DFT results

We ran MACE-MPA-0 (machine-learned potential) on hexagonal TaMoIr6 [P-6m2] and found that its Voigt–Reuss–Hill shear modulus is 186.9 GPa, its E_VRH is 480.2 GPa, its C11 is 660.9 GPa, its C12 is 249.9 GPa, its C13 is 228.6 GPa and its C33 is 611.9 GPa. When Pt8Cd [I4/mmm] is calculated with PET-MAD-S 1.6 (machine-learned potential), the Voigt–Reuss–Hill shear modulus is 51.15 GPa, the E_VRH is 141.5 GPa, the C11 is 268.4 GPa, the C12 is 158.3 GPa, the C13 is 176.4 GPa and the C33 is 263.3 GPa. We ran PET-MAD-S 1.6 (machine-learned potential) on hexagonal Ti2Se [P63/mmc] and found that its Voigt–Reuss–Hill shear modulus is 69.61 GPa, its E_VRH is 173.4 GPa, its C11 is 176.7 GPa, its C12 is 66.28 GPa, its C13 is 73.23 GPa and its C33 is 260.3 GPa. When tetragonal CsLi2Br3 [P-4m2] is calculated with DFT-r2SCAN, the Voigt–Reuss–Hill shear modulus is 9.16 GPa, the E_VRH is 23.63 GPa, the C11 is 32.54 GPa, the C12 is 9.06 GPa and the C13 is 15.39 GPa. We ran PET-MAD-S 1.6 (machine-learned potential) on Al7P2N3Sb2 [Cm] and found that its Voigt–Reuss–Hill shear modulus is 54.62 GPa, its E_VRH is 139.0 GPa, its Poisson's ratio (Hill) is 0.273, its longitudinal wave velocity of the polycrystalline aggregate is 6.822 km s⁻¹, its v_t (polycrystal) is 3.815 km s⁻¹ and its Debye temperature Θ_D from the average sound velocity is 492.2 K. When monoclinic Fe2Pt3Ni2 [Cm] is calculated with EAM (force field), the Voigt–Reuss–Hill shear modulus is 39.23 GPa, the E_VRH is 109.9 GPa, the Poisson's ratio (Hill) is 0.401, the longitudinal wave velocity of the polycrystalline aggregate is 3.894 km s⁻¹, the v_t (polycrystal) is 1.582 km s⁻¹ and the Debye temperature Θ_D from the average sound velocity is 230.9 K. When tetragonal Hg2Zn5S7 [I-4m2] is calculated with SevenNet-0 (machine-learned potential), the Voigt–Reuss–Hill shear modulus is 23.30 GPa, the E_VRH is 62.26 GPa, the C11 is 101.7 GPa, the C12 is 33.80 GPa, the C13 is 53.02 GPa and the C33 is 86.11 GPa. When orthorhombic Co5NiSn6 [Cmmm] is calculated with PET-OMat-S (machine-learned potential), the Voigt–Reuss–Hill shear modulus is 12.46 GPa, the E_VRH is 36.05 GPa, the Poisson's ratio (Hill) is 0.446, the longitudinal wave velocity of the polycrystalline aggregate is 3.699 km s⁻¹, the v_t (polycrystal) is 1.153 km s⁻¹ and the Debye temperature Θ_D from the average sound velocity is 156.1 K. We ran SevenNet-l3i5 (machine-learned potential) on Pd2Ag3 [R-3m] and found that its Voigt–Reuss–Hill shear modulus is 37.33 GPa, its E_VRH is 101.4 GPa, its C11 is 182.1 GPa, its C12 is 97.03 GPa, its C13 is 77.41 GPa and its C33 is 207.6 GPa. We ran PBEsol+D3 on LiInGeS4 [I-4] and found that its Voigt–Reuss–Hill shear modulus is 13.73 GPa, its E_VRH is 35.98 GPa, its C11 is 44.33 GPa, its C12 is 16.90 GPa and its C13 is 31.73 GPa. When tetragonal MgCoO2 [P4/mmm] is calculated with MACE-MPA-0 (machine-learned potential) (remark: not the ground state), the Voigt–Reuss–Hill shear modulus is 76.00 GPa, the E_VRH is 192.9 GPa, the ω_max(Γ) of the simulation cell is 456.9 cm^-1, the Poisson's ratio (Hill) is 0.269, the longitudinal wave velocity of the polycrystalline aggregate is 7.099 km s⁻¹ and the v_t (polycrystal) is 3.991 km s⁻¹. We ran MACE-MPA-0+D3(BJ) (machine-learned potential) on monoclinic BiBr2I [C2/m] and found that its Voigt–Reuss–Hill shear modulus is 4.74 GPa, its E_VRH is 12.14 GPa and its Poisson's ratio (Hill) is 0.282. We ran MACE-MPA-0 (machine-learned potential) on tetragonal V2Co4PtGeSi4 [I4mm] and found that its Voigt–Reuss–Hill shear modulus is 72.09 GPa, its E_VRH is 194.7 GPa, its C11 is 302.0 GPa, its C12 is 167.0 GPa, its C13 is 184.4 GPa and its C33 is 272.1 GPa. We ran MACE-MPA-0 (machine-learned potential) on monoclinic Ca2AgGe2 [C2/m] and found that its Voigt–Reuss–Hill shear modulus is 29.21 GPa, its E_VRH is 73.66 GPa, its Poisson's ratio (Hill) is 0.261, its longitudinal wave velocity of the polycrystalline aggregate is 4.367 km s⁻¹, its v_t (polycrystal) is 2.484 km s⁻¹ and its Debye temperature Θ_D from the average sound velocity is 287.5 K. We ran DFT-PBEsol on hexagonal ordered GaSb0.25As0.75 [P63mc] (constrained to the Ga4SbP3 lattice) and found that its Voigt–Reuss–Hill shear modulus is 40.40 GPa, its E_VRH is 106.2 GPa, its C11 is 154.7 GPa, its C12 is 72.57 GPa and its C13 is 54.31 GPa. We ran EAM (force field) on TaMo7 [Immm] and found that its Voigt–Reuss–Hill shear modulus is 115.9 GPa, its E_VRH is 302.0 GPa, its Poisson's ratio (Hill) is 0.303, its longitudinal wave velocity of the polycrystalline aggregate is 6.062 km s⁻¹, its v_t (polycrystal) is 3.223 km s⁻¹ and its Debye temperature Θ_D from the average sound velocity is 426.7 K. We ran EAM (force field) on monoclinic Pt2NiAgCu8 [P2/m] and found that its Voigt–Reuss–Hill shear modulus is 40.30 GPa, its E_VRH is 109.4 GPa, its Poisson's ratio (Hill) is 0.357, its longitudinal wave velocity of the polycrystalline aggregate is 3.889 km s⁻¹, its v_t (polycrystal) is 1.833 km s⁻¹ and its Debye temperature Θ_D from the average sound velocity is 266.2 K. When Ag2MgSiSeTe3 [Cm] is calculated with DFT-r2SCAN, the Voigt–Reuss–Hill shear modulus is 14.50 GPa, the E_VRH is 39.32 GPa, the Poisson's ratio (Hill) is 0.356, the longitudinal wave velocity of the polycrystalline aggregate is 3.560 km s⁻¹ and the v_t (polycrystal) is 1.684 km s⁻¹. When orthorhombic Fe5Si [Cmmm] is calculated with PET-OMat-S (machine-learned potential), the Voigt–Reuss–Hill shear modulus is 79.43 GPa, the E_VRH is 203.3 GPa, the Poisson's ratio (Hill) is 0.279, the longitudinal wave velocity of the polycrystalline aggregate is 5.836 km s⁻¹, the v_t (polycrystal) is 3.229 km s⁻¹ and the Debye temperature Θ_D from the average sound velocity is 479.2 K. When CrFe4Rh [F-43m] is calculated with DFT-r2SCAN (remark: doubtful), the Voigt–Reuss–Hill shear modulus is 84.14 GPa, the E_VRH is 218.6 GPa, the C11 is 291.7 GPa, the C12 is 126.2 GPa, the C44 is 85.08 GPa and the orbital magnetic moment μ_L of the most magnetic species is -0.036 Bohr magnetons. We ran MACE-MPA-0 (machine-learned potential) on V2GaS4 [Fd-3m] (remark: not the ground state) and found that its Voigt–Reuss–Hill shear modulus is 34.31 GPa, its E_VRH is 90.31 GPa, its C11 is 127.4 GPa, its C12 is 59.14 GPa, its C44 is 34.41 GPa and its Poisson's ratio (Hill) is 0.316. When trigonal CaCd2AsSb [P3m1] is calculated with DFT-r2SCAN, the Voigt–Reuss–Hill shear modulus is 26.41 GPa, the E_VRH is 67.18 GPa, the C11 is 93.66 GPa, the C12 is 34.90 GPa and the C13 is 26.94 GPa. When hexagonal PdSe (palladium monoselenide) [P63/mmc] is calculated with MACE-MPA-0 (machine-learned potential), the Voigt–Reuss–Hill shear modulus is 7.38 GPa, the E_VRH is 21.66 GPa, the C11 is 124.2 GPa, the C12 is 117.5 GPa, the C13 is 94.03 GPa and the C33 is 155.2 GPa. We ran MACE-MPA-0 (machine-learned potential) on tetragonal Ti2TaMn3 [P4/mmm] and found that its Voigt–Reuss–Hill shear modulus is 83.26 GPa, its E_VRH is 219.3 GPa, its C11 is 371.2 GPa, its C12 is 117.8 GPa, its C13 is 115.1 GPa and its C33 is 361.3 GPa. We ran EAM (force field) on tetragonal TiMo5Al2 [P-4m2] and found that its Voigt–Reuss–Hill shear modulus is 85.88 GPa, its E_VRH is 223.7 GPa, its C11 is 331.8 GPa, its C12 is 109.1 GPa, its C13 is 113.2 GPa and its C33 is 367.0 GPa. We ran SevenNet-0 (machine-learned potential) on orthorhombic KVHFI2 [Pmmm] and found that its Voigt–Reuss–Hill shear modulus is 17.37 GPa, its E_VRH is 44.62 GPa, its Poisson's ratio (Hill) is 0.284, its longitudinal wave velocity of the polycrystalline aggregate is 3.871 km s⁻¹, its v_t (polycrystal) is 2.124 km s⁻¹ and its Debye temperature Θ_D from the average sound velocity is 237.5 K. When orthorhombic Fe3AlB4 [Pmmm] is calculated with PET-OMat-S (machine-learned potential), the Voigt–Reuss–Hill shear modulus is 104.1 GPa, the E_VRH is 269.6 GPa, the Poisson's ratio (Hill) is 0.295, the longitudinal wave velocity of the polycrystalline aggregate is 7.787 km s⁻¹, the v_t (polycrystal) is 4.200 km s⁻¹ and the Debye temperature Θ_D from the average sound velocity is 687.7 K. When Rh5GaP [P4/mmm] is calculated with MACE-MPA-0 (machine-learned potential), the Voigt–Reuss–Hill shear modulus is 80.63 GPa, the E_VRH is 215.7 GPa, the C11 is 303.8 GPa, the C12 is 189.8 GPa, the C13 is 169.6 GPa and the C33 is 322.1 GPa. We ran PET-OMAD-S (machine-learned potential) on tetragonal Nb3Mo5 [P4/mmm] and found that its Voigt–Reuss–Hill shear modulus is 76.24 GPa, its E_VRH is 204.9 GPa, its C11 is 366.7 GPa, its C12 is 145.6 GPa, its C13 is 145.3 GPa and its C33 is 357.5 GPa. We ran MACE-MPA-0 (machine-learned potential) on Sr6AgIn [I4/mmm] and found that its Voigt–Reuss–Hill shear modulus is 9.71 GPa, its E_VRH is 24.56 GPa, its C11 is 25.90 GPa, its C12 is 13.82 GPa, its C13 is 12.49 GPa and its C33 is 27.05 GPa. When monoclinic Sr2MoO5 [C2] is calculated with CHGNet 0.3.0 (machine-learned potential), the Voigt–Reuss–Hill shear modulus is 17.33 GPa, the E_VRH is 46.58 GPa, the Poisson's ratio (Hill) is 0.344, the longitudinal wave velocity of the polycrystalline aggregate is 4.239 km s⁻¹, the v_t (polycrystal) is 2.068 km s⁻¹ and the Debye temperature Θ_D from the average sound velocity is 264.0 K. We ran GFN1-xTB (tight binding) on Ag9Au [Pmmm] and found that its Voigt–Reuss–Hill shear modulus is 21.95 GPa, its E_VRH is 61.74 GPa, its Poisson's ratio (Hill) is 0.406, its longitudinal wave velocity of the polycrystalline aggregate is 3.696 km s⁻¹, its v_t (polycrystal) is 1.467 km s⁻¹ and its Debye temperature Θ_D from the average sound velocity is 185.4 K.